DFT results

We ran DFT (PBEsol) on a neutral carbon vacancy (5-fold site) in rhombohedral aluminum carbide (space group No. 166) (under +1.5% of biaxial strain in the (0001) plane, 49-atom cell) and found that its average outward displacement of the defect's nearest neighbors is 0.015 Å and its max. displacement of host atoms is 0.206 Å.

We ran DFT (PBEsol) on a neutral platinum vacancy (site 1 of 4) in monoclinic Pt₄MoZrSi₆ (space group No. 6) (24-atom cell) and found that its average outward displacement of the defect's nearest neighbors is -0.009 Å and its max. displacement of host atoms is 0.117 Å.

When a neutral tellurium vacancy (site 8 of 8) in monoclinic W₃NbTe₈ (space group No. 6) (24-atom cell) is calculated with r²SCAN+D3(BJ), the average outward displacement of the defect's nearest neighbors is 0.150 Å and the max. displacement of host atoms is 0.224 Å.

We ran DFT (PBE) on a neutral Ga vacancy in Ti2GaAs3 (space group P-6m2) (24-atom cell) and found that its average outward displacement of the defect's nearest neighbors is 0.001 Å and its max. displacement of host atoms is 0.070 Å.

We ran DFT (r2SCAN) on a neutral hafnium vacancy (site 3 of 3) in monoclinic ordered Hf₀.₅Zr₀.₅N (space group No. 6) (24-atom cell) and found that its average outward displacement of the defect's nearest neighbors is 0.122 Å and its max. displacement of host atoms is 0.131 Å.

We ran DFT (r2SCAN) on a neutral O vacancy (next to 3 Mg and 1 Zn) in MgZn2O3 (space group P21) (24-atom cell) and found that its average outward displacement of the defect's nearest neighbors is -0.056 Å and its max. displacement of host atoms is 0.297 Å.

When a neutral Pt vacancy (next to 3 S and 3 Te) in Pt2SSe2Te (space group P3m1) (24-atom cell) is calculated with r²SCAN+D3(BJ), the average outward displacement of the defect's nearest neighbors is 0.112 Å and the max. displacement of host atoms is 0.216 Å.

We ran DFT (PBE) on a neutral selenium vacancy (site 1 of 2) in monoclinic Ga₂Cu₂SSe₃ (space group No. 5) (32-atom cell) and found that its average outward displacement of the defect's nearest neighbors is 0.051 Å and its max. displacement of host atoms is 0.593 Å.

We ran DFT (PBEsol) on a neutral C vacancy in CoCO3 (space group R-3c) (30-atom cell) (remark: not the ground state) and found that its average outward displacement of the defect's nearest neighbors is 0.397 Å and its max. displacement of host atoms is 0.410 Å.

We ran DFT-LDA on a neutral Mg vacancy in Sr2MgWO6 (space group I4/m) (40-atom cell) and found that its average outward displacement of the defect's nearest neighbors is 0.053 Å and its max. displacement of host atoms is 0.125 Å.

When a neutral oxygen vacancy (next to 1 Hf and 1 Zr) in tetragonal HfZrBa₂O₆ (space group No. 123) (30-atom cell) is calculated with DFT (PBE), the average outward displacement of the defect's nearest neighbors is 0.012 Å and the max. displacement of host atoms is 0.031 Å.

When a neutral zirconium vacancy in rhombohedral TaZrSi₂ (space group No. 166) (28-atom cell) is calculated with DFT (r2SCAN), the average outward displacement of the defect's nearest neighbors is -0.158 Å and the max. displacement of host atoms is 0.172 Å.